DFT results

1. the reaction Rh(CH2CHCHCH)(Cp)* → Rh(Cp)* + CH2CHCHCH* on Rh(111): RPBE//rev-vdW-DF2 (remark: this method puts whole depositions too far uphill) energy change of the surface reaction, each species adsorbed on its own -0.16 eV
2. BN (F-43m), vacancy of N, charge 0, spin 1/2, about D2d symmetry, nucleus: N with 4 B at 1.56 Å, 2.9 Å from the atom with the most spin, mean of 2 alike: HSE06 ¹⁴N principal hyperfine coupling constant (smallest in magnitude) 0.19 MHz, intermediate-magnitude principal value of the ¹⁴N hyperfine tensor 0.24 MHz, ¹⁴N HFC tensor principal value of greatest magnitude 0.67 MHz, core polarisation term of the ¹⁴N isotropic HFCC 0.01 MHz
3. HO2⁻-induced Ti–O scission in Ti(OH)3-OTi(OH)3 (a cluster mimicking TiO2) in aqueous medium via a pathway that preserves the reagent's O–O bond, extra explicit waters: 3, etchant: 1 M, path: new group binds to the metal first: PBE0-D3(BJ)/SMD//B3LYP-D4 (remark: this method missed its lab check; includes the metal's uptake of water; the metal may hold too few waters; forms with a further bridge, which can be much lower, were left out) free energy of the pre-reaction complex with respect to the isolated reactants at 25 °C -49.3 kJ mol⁻¹, ΔG of TS1 for Ti-O bond formation at 25 °C with respect to the separate reactants -24.5 kJ mol⁻¹, relative Gibbs energy of intermediate 1 (bond intact, new group other than H2O on the metal center, 25 °C, separated reactants = 0) -28.1 kJ mol⁻¹, Gibbs free energy of the second transition state (H transfer) relative to the separated reactants at 25 °C -28.2 kJ mol⁻¹, Gibbs free energy of the second intermediate (bond intact, new non-water ligand on the metal) relative to the separated reactants at 25 °C -54.2 kJ mol⁻¹, ΔG(separated reactants → TS3, 25 °C) for Ti–O formation coupled with 2 H transfers -56.8 kJ mol⁻¹
4. Cu at the Σ7 (0001) twist grain boundary in hcp Ru, most stable site, one solute atom per 1.33 nm²: r²SCAN distance from the Cu solute to the nearest Ru atom 2.47 Å, Bader charge of the Cu solute 0.05 e, Voronoi cell volume of the Cu solute 14.3 Å^3